Computed values

[PBEsol] ZrRhZnIn (F-43m), Zr-site W, 1/8 substitution: ΔE_sub = 2.31 eV
[rev-vdW-DF2] Hf6BGe2 (P31m), Hf-site W (14-fold site), 1/18 substitution (remark: doubtful: it includes the strain energy of another functional's geometry): ΔE_sub = 0.43 eV